DFT results

## YAlO3 in R-3c, +1.12% shear strain between [0001] and [1-100]
DFT-PBE results
strain energy per atom: 0.450 meV per atom
τ_shear: 1.222 GPa

## CuNbO3 in R-3c, +2% biaxial strain in the (0001) plane
SevenNet-l3i5+D3(BJ) (machine-learned potential) results
strain energy per atom: 7.413 meV per atom
⟨σ∥⟩ (tension positive): 5.188 GPa

## InGaSeTe in P-6m2, +1% biaxial strain in the (0001) plane
PBE+D3(BJ) results
strain energy per atom: 1.205 meV per atom
⟨σ∥⟩ (tension positive): 0.736 GPa

## low quartz (silica), +1% equibiaxial strain in (0001)
Tersoff (force field) results
strain energy per atom: 0.885 meV per atom
⟨σ∥⟩ (tension positive): 1.043 GPa

## rock-salt lanthanum nitride in Fm-3m, +4.5% shear deformation between [110] and [001]
DFT (LDA) results
strain energy per atom: 8.465 meV per atom
τ_shear: 3.353 GPa

## Al3Ga2NP4 in Cm, -1% equibiaxial strain in (100)
DFT-PBEsol results
strain energy per atom: 2.246 meV per atom
⟨σ∥⟩ (tension positive): -1.994 GPa

## magnesium metasilicate (MgSiO3) in R32, under uniaxial strain of -2.4% in the [1-100] direction
MACE-MPA-0+D3(BJ) (machine-learned potential) results
strain energy per atom: 4.985 meV per atom
applied uniaxial stress (σ > 0 for tension): -7.758 GPa

## ordered ZnS0.5Te0.5 in P3m1, under uniaxial strain of -1.5% in the [1-100] direction
Stillinger-Weber (force field) results
strain energy per atom: 2.117 meV per atom
applied uniaxial stress (σ > 0 for tension): -1.868 GPa

## NbO8V3 in Cmmm, +3.38% shear deformation between [001] and [010]
MACE-MPA-0 (machine-learned potential) results
strain energy per atom: 3.279 meV per atom
τ_shear: 2.864 GPa

## barium aluminum tantalate (Ba2AlTaO6) in P4/mmm, +1% equibiaxial strain in (001)
DFT-PBEsol results
strain energy per atom: 2.571 meV per atom
⟨σ∥⟩ (tension positive): 3.352 GPa

## Bi2O8TiW in C2, uniaxial strain ∥ [010]: +2.4%, transverse dimensions constant
PET-OMat-S+D3(BJ) (machine-learned potential) results
strain energy per atom: 4.073 meV per atom
applied uniaxial stress (σ > 0 for tension): 4.048 GPa

## AlBi2O6Ti in Amm2, uniaxial strain ∥ [010]: +2%, transverse dimensions constant
SevenNet-0 (machine-learned potential) results
strain energy per atom: 3.037 meV per atom
applied uniaxial stress (σ > 0 for tension): 3.781 GPa

## CoAl7 in Pmmm, +0.5% biaxial strain in the (001) plane
SevenNet-l3i5 (machine-learned potential) results
remark: doubtful: it relaxed to a cell whose proportions differ from the given one's by over 8%
strain energy per atom: 0.161 meV per atom
⟨σ∥⟩ (tension positive): 0.340 GPa

## GePd3Pt3Si2 in Amm2, (001) plane strained biaxially by +2.4%, remaining dimensions unchanged
PET-OMat-S (machine-learned potential) results
strain energy per atom: 17.67 meV per atom
⟨σ∥⟩ (tension positive): 7.080 GPa

## chalcopyrite copper indium diselenide, (001) plane strained biaxially by +1.5%, remaining dimensions unchanged
SevenNet-0 (machine-learned potential) results
strain energy per atom: 3.500 meV per atom
⟨σ∥⟩ (tension positive): 1.421 GPa

## eskolaite (chromia), under uniaxial strain of -0.75% in the [0001] direction
MACE-MPA-0 (machine-learned potential) results
strain energy per atom: 0.389 meV per atom
applied uniaxial stress (σ > 0 for tension): -1.637 GPa

## Al3La2O9Y in Cmmm, +1.6% equibiaxial strain in (001)
MACE-MPA-0 (machine-learned potential) results
strain energy per atom: 6.181 meV per atom
⟨σ∥⟩ (tension positive): 5.575 GPa

## berthierite (FeSb2S4) in Pnma, +2.4% biaxial strain in the (001) plane, other dimensions held
DFT-r2SCAN results
strain energy per atom: 9.034 meV per atom
⟨σ∥⟩ (tension positive): 2.916 GPa

## Ba3N2O12Si6 in P-3, under uniaxial strain of -1% in the [1-100] direction
DFT-r2SCAN results
strain energy per atom: 0.692 meV per atom
applied uniaxial stress (σ > 0 for tension): -1.405 GPa

## nickel cobalt sulfide (NiCo2S4) in Fd-3m, under uniaxial strain of -1.5% in the [001] direction
PET-OMat-S (machine-learned potential) results
strain energy per atom: 1.301 meV per atom
applied uniaxial stress (σ > 0 for tension): -1.865 GPa

## molybdenum disulfide (MoS2), nanosheet, isotropic in-plane strain of -1%
DFT-PBE results
strain energy per atom: 3.030 meV per atom
mean in-plane stress (σxx + σyy)/2 (negative in compression): -1.450 N/m

## Co3Ga3MnPb in R3, +1% equibiaxial strain in (0001)
PET-OMat-S (machine-learned potential) results
remark: doubtful: it relaxed to a cell whose proportions differ from the given one's by over 8%
strain energy per atom: 1.158 meV per atom
⟨σ∥⟩ (tension positive): 1.225 GPa

## C3Nb3Ta in R3m, +1% equibiaxial strain in (0001)
MACE-MPA-0 (machine-learned potential) results
strain energy per atom: 3.864 meV per atom
⟨σ∥⟩ (tension positive): 4.869 GPa

## Al2NiTi in I4/mmm, under uniaxial strain of +4.5% in the [001] direction
DFT-r2SCAN results
remark: doubtful
strain energy per atom: -2.257 meV per atom
applied uniaxial stress (σ > 0 for tension): 0.119 GPa

## C2N2S2Sr in C2/c, -1% equibiaxial strain in (001)
PET-OMAD-S (machine-learned potential) results
strain energy per atom: 0.883 meV per atom
⟨σ∥⟩ (tension positive): -0.671 GPa

## ReCl6 in R-3, -3% uniaxial strain along [0001]
DFT (LDA) results
remark: doubtful
strain energy per atom: 3.623 meV per atom
applied uniaxial stress (σ > 0 for tension): -1.911 GPa

## Ag7In3 in P3m1, under uniaxial strain of +0.8% in the [0001] direction
PET-MAD-S 1.6 (machine-learned potential) results
strain energy per atom: 0.181 meV per atom
applied uniaxial stress (σ > 0 for tension): 0.386 GPa

## ScCrH2 in Pmmm, +2% uniaxial strain along [001]
MACE-MPA-0 (machine-learned potential) results
strain energy per atom: 1.177 meV per atom
applied uniaxial stress (σ > 0 for tension): 1.802 GPa

## ordered Ge0.5Si2.5N4 in Pm, -1.2% equibiaxial strain in (010)
PET-OMat-S+D3(BJ) (machine-learned potential) results
strain energy per atom: 4.824 meV per atom
⟨σ∥⟩ (tension positive): -6.158 GPa

## ordered Ge1.5Si1.5N4 in Imm2, under uniaxial strain of -4.5% in the [100] direction
DFT-PBE results
remark: doubtful
strain energy per atom: 30.72 meV per atom

## In3Al3N5P in P3m1, -0.75% biaxial strain in the (0001) plane
PET-MAD-S 1.6 (machine-learned potential) results
strain energy per atom: 1.232 meV per atom
⟨σ∥⟩ (tension positive): -1.924 GPa

## bromine trifluoride (BrF3) in Cmc21, under uniaxial strain of +3% in the [001] direction
PET-OMat-S+D3(BJ) (machine-learned potential) results
remark: doubtful: it relaxed to a cell whose proportions differ from the given one's by over 8%
strain energy per atom: 0.989 meV per atom
applied uniaxial stress (σ > 0 for tension): 0.713 GPa